DFT results

Q: What does DD-r2SCANH give for CsNa2BN2 (I4/mmm)?
A: The calculated band gap is 4.74 eV.